First-principles data

An O vacancy defect (VO) in C12H10CdN2O8 [P2/c, no. 13] (Wyckoff 4g, x = 0.25, y = 0.05, z = 0.2, equilibrium with the decomposition phases) was studied in r2SCAN+rVV10 with HSE06 band edges (remark: Its formation energy is below zero at every Fermi level, so either the crystal takes up this defect in bulk, or a competing phase that would limit it isn't listed), where its midgap formation energy equals -1.61 eV.
Within r2SCAN+rVV10 with HSE06 band edges, F incorporated on the O sublattice (FO) in haidingerite (CaHAsO4·H2O) (defect on 8d at 0.11, 0.01, 0.66, under the growth conditions where it forms most easily) is found to have a midgap formation energy of 1.01 eV.
N on S's site in LiAg2PS4 [I-42m] (in the growth that favours it most) was studied in r2SCAN with HSE06 band edges (remark: further charges may be stable), where its midgap formation energy equals 1.91 eV.
Within r2SCAN with HSE06 band edges, In vacancy in InGeO3 [P-31m] (in the growth that favours it most) (remark: further charges may be stable) is found to have a midgap formation energy of 7.18 eV.
Within r2SCAN with HSE06 band edges, a Zr vacancy defect (VZr) in Bi2ZnZrO6 [R3, no. 146] (in the growth regime where the defect forms most readily) (remark: further charges may be stable) is found to have a midgap formation energy of 0.32 eV.
Within r2SCAN+rVV10 with HSE06 band edges, F incorporated on the Te sublattice (FTe) in Ag2ZnSiTe4 [I-4, no. 82] (in the growth regime where the defect forms most readily) is found to have a midgap formation energy of 2.06 eV.
Within r2SCAN with HSE06 band edges, a Si vacancy defect (VSi) in MgCdSi2As4 [I-4, no. 82] (2d site at (0, 0.5, 0.75), at the chemical potential limit giving the lowest defect formation energy) (remark: further charges may be stable) is found to have a midgap formation energy of 2.23 eV.
Within r2SCAN with HSE06 band edges, C incorporated on the O sublattice (CO) in tritin tetroxide (Sn3O4) [P42/mbc, no. 135] (Wyckoff site 8h, x = 0.1, y = 0.62, z = 0, growth conditions giving the lowest defect formation energy) (remark: further charges may be stable) is found to have a midgap formation energy of 3.33 eV.
Al incorporated on the Si sublattice (AlSi) in HP-clinoenstatite magnesium metasilicate (in the growth regime where the defect forms most readily) was studied in r2SCAN with HSE06 band edges, where its midgap formation energy equals 0.14 eV.
Mg incorporated on the Li sublattice (MgLi) in LiTbSe2 [R-3m, no. 166] (in the growth regime where the defect forms most readily) was studied in r2SCAN with HSE06 band edges (remark: further charges may be stable), where its midgap formation energy equals -0.88 eV.
Within r2SCAN with HSE06 band edges, Mg incorporated on the Al sublattice (MgAl) in K2LiAlP2 [Ibam, no. 72] (in the growth regime where the defect forms most readily) (remark: further charges may be stable) is found to have a midgap formation energy of -0.17 eV.
Interstitial H in Al2(CN2)3 [R-3c] (in the growth that favours it most) was studied in r2SCAN with HSE06 band edges, where its midgap formation energy equals 1.29 eV.
Se incorporated on the Cl sublattice (SeCl) in actinium chloride (AcCl3) [P63/m, no. 176] (in the growth regime where the defect forms most readily) was studied in r2SCAN+rVV10 with HSE06 band edges (remark: further charges may be stable), where its midgap formation energy equals 1.00 eV.
A N vacancy defect (VN) in K-phase YSiO2N [C2/c, no. 15] (8f site at (0.1, 0.34, 0.12), most favorable growth conditions for the defect) was studied in r2SCAN with HSE06 band edges (remark: further charges may be stable; By its imaginary polar vibration the perfect crystal would distort at 0 K, and these numbers are for the undistorted form), where its midgap formation energy equals 0.76 eV.
Within r2SCAN with HSE06 band edges, an Ag vacancy defect (VAg) in SrAgAsO4 [Cmcm, no. 63] (in equilibrium with the host's decomposition products) (remark: further charges may be stable) is found to have a midgap formation energy of 0.30 eV.
Br incorporated on the S sublattice (BrS) in pyrite-type CdS2 [Pa-3, no. 205] (in the growth regime where the defect forms most readily) was studied in r2SCAN with HSE06 band edges, where its midgap formation energy equals 1.15 eV.
Within r2SCAN+rVV10 with HSE06 band edges, H at an interstitial site (H(i)) in RbNaS [P4/nmm, no. 129] (in the growth regime where the defect forms most readily) is found to have a midgap formation energy of 1.53 eV.
Se on Zn's site in HgZn3Se4 [Pmn21] (site 2a at 0 0.83 0.49, in the growth that favours it most) was studied in r2SCAN+rVV10 with HSE06 band edges, where its midgap formation energy equals 1.53 eV.
Gd on Na's site in NaTa3O8 [Ibam] (in the growth that favours it most) was studied in r2SCAN with HSE06 band edges (remark: further charges may be stable), where its midgap formation energy equals -3.17 eV.
Within r2SCAN+rVV10 with HSE06 band edges, a native As interstitial (As(i)) in zinc metaarsenite (ZnAs2O4) [P21/c, no. 14] (in the growth regime where the defect forms most readily) is found to have a midgap formation energy of 3.48 eV.
N incorporated on the O sublattice (NO) in Na14Cd2O9 [P-3, no. 147] (at (0.04, 0.69, 0.66), Wyckoff 6g, synthesis conditions most conducive to this defect) was studied in r2SCAN with HSE06 band edges, where its midgap formation energy equals 3.08 eV.
F incorporated on the O sublattice (FO) in GaAl7O12 [R-3, no. 148] (18f site at (0.0, 0.16, 0.25), most favorable growth conditions for the defect) was studied in r2SCAN with HSE06 band edges (remark: further charges may be stable), where its midgap formation energy equals 0.79 eV.
Hf incorporated on the Y sublattice (HfY) in NaYRuH6 [F-43m, no. 216] (in the growth regime where the defect forms most readily) was studied in r2SCAN with HSE06 band edges, where its midgap formation energy equals 1.78 eV.
N incorporated on the S sublattice (NS) in Tl3SbS3 [R3m, no. 160] (in the growth regime where the defect forms most readily) was studied in r2SCAN+rVV10 with HSE06 band edges (remark: further charges may be stable), where its midgap formation energy equals 3.25 eV.